Calculated properties

[DFT-r2SCAN] alpha-alumina (R-3c), interstitial oxygen (O_i), charge 0, C2 symmetry, atom: the defect's O, with 1 O and 3 Al as neighbours: Einstein wavenumber ν̃_E in the stiffest direction with the remaining atoms held fixed = 751 cm⁻¹, Einstein wavenumber along the intermediate principal axis (all other atoms fixed) = 530 cm⁻¹, Einstein wavenumber along the softest principal axis (all other atoms fixed) = 429 cm⁻¹
[RPBE at r2SCAN's lattice] low quartz (silica), hafnium–oxygen defect pair (Hf_Si–O_i), charge -2, C1 symmetry, atom: the defect's O, with 1 Si and 1 Hf as neighbours: Einstein wavenumber ν̃_E in the stiffest direction with the remaining atoms held fixed = 767 cm⁻¹
[DFT-r2SCAN] baddeleyite-type hafnium oxide, barium–nitrogen defect pair (Ba_Hf–N_O), charge -1, at a 3-fold site of O, C1 symmetry, atom: the defect's N, with 1 O, 3 Hf and 1 Ba as neighbours: Einstein wavenumber ν̃_E in the stiffest direction with the remaining atoms held fixed = 807 cm⁻¹, Einstein wavenumber along the intermediate principal axis (all other atoms fixed) = 599 cm⁻¹, Einstein wavenumber along the softest principal axis (all other atoms fixed) = 340 cm⁻¹
[DFT-r2SCAN] diamond cubic silicon, carbon–nitrogen defect pair (C_i–N_i), charge -1, Cs symmetry, atom: the defect's N, with 3 Si as neighbours: Einstein wavenumber ν̃_E in the stiffest direction with the remaining atoms held fixed = 962 cm⁻¹, Einstein wavenumber along the intermediate principal axis (all other atoms fixed) = 627 cm⁻¹, Einstein wavenumber along the softest principal axis (all other atoms fixed) = 281 cm⁻¹
[PBEsol at r2SCAN's lattice] 4H-SiC (P63mc), Al on C's site, 4H polytype, charge +4, Cs symmetry, atom: the defect's Al, with 3 C and 5 Si as neighbours: highest single-atom vibrational wavenumber in a 96-site cell with one k-point and all other atoms frozen = 447 cm⁻¹
[DFT-r2SCAN] β-silicon nitride, silicon antisite on the nitrogen site (Si_N), charge +2, C1 but nearly C3 symmetry, atom: the defect's Si, with 1 N and 3 Si as neighbours: Einstein wavenumber ν̃_E in the stiffest direction with the remaining atoms held fixed = 479 cm⁻¹, Einstein wavenumber along the intermediate principal axis (all other atoms fixed) = 435 cm⁻¹, Einstein wavenumber along the softest principal axis (all other atoms fixed) = 378 cm⁻¹
[PBEsol at r2SCAN's lattice] wurtzite aluminum nitride (P6_3mc), nitrogen antisite on the aluminum site (N_Al), charge 0, Cs symmetry, atom: the defect's N, with 3 N as neighbours: Einstein wavenumber ν̃_E in the stiffest direction with the remaining atoms held fixed = 648 cm⁻¹
[DFT-r2SCAN] sinoite (disilicon dinitride oxide), nitrogen antisite on the oxygen site (N_O), charge -1, Cs symmetry, atom: the defect's N, with 2 Si as neighbours: Einstein wavenumber ν̃_E in the stiffest direction with the remaining atoms held fixed = 1181 cm⁻¹, Einstein wavenumber along the intermediate principal axis (all other atoms fixed) = 474 cm⁻¹, Einstein wavenumber along the softest principal axis (all other atoms fixed) = 310 cm⁻¹
[DFT-r2SCAN] cubic indium oxide, carbon–hydrogen defect pair (C_O–H_i), charge -1, C1 symmetry, atom: the defect's C, with 1 H and 4 In as neighbours: Einstein wavenumber ν̃_E in the stiffest direction with the remaining atoms held fixed = 932 cm⁻¹, Einstein wavenumber along the intermediate principal axis (all other atoms fixed) = 661 cm⁻¹, Einstein wavenumber along the softest principal axis (all other atoms fixed) = 512 cm⁻¹
[DFT-r2SCAN] cubic diamond (carbon), arsenic–carbon defect pair (As_C–C_i), charge 0, Cs symmetry, atom: the defect's C, with 3 C and 1 As as neighbours (remark: the defect's name may not fit its relaxed structure; the defect has a further local mode, which wasn't calculated): Einstein wavenumber ν̃_E in the stiffest direction with the remaining atoms held fixed = 1420 cm⁻¹, Einstein wavenumber along the intermediate principal axis (all other atoms fixed) = 1144 cm⁻¹, Einstein wavenumber along the softest principal axis (all other atoms fixed) = 874 cm⁻¹
[DFT-r2SCAN] monoclinic zirconia (P2_1/c), carbon–hydrogen defect pair (C_O–H_i), charge +3, at a 3-fold site of O, C1 symmetry, atom: the defect's C, with 1 H, 2 O and 3 Zr as neighbours: Einstein wavenumber ν̃_E in the stiffest direction with the remaining atoms held fixed = 1070 cm⁻¹, Einstein wavenumber along the intermediate principal axis (all other atoms fixed) = 824 cm⁻¹, Einstein wavenumber along the softest principal axis (all other atoms fixed) = 672 cm⁻¹
[DFT-r2SCAN] ordered Hf0.5Zr0.5O2 (Pc), carbon–carbon defect pair (C_O–C_O), polar orthorhombic phase, Hf and Zr in alternate (001) planes, charge +2, at a 3-fold site of O, C1 symmetry, atom: the other of the defect's two C, with 1 C, 2 Hf and 1 Zr as neighbours: Einstein wavenumber ν̃_E in the stiffest direction with the remaining atoms held fixed = 1357 cm⁻¹, Einstein wavenumber along the intermediate principal axis (all other atoms fixed) = 527 cm⁻¹, Einstein wavenumber along the softest principal axis (all other atoms fixed) = 309 cm⁻¹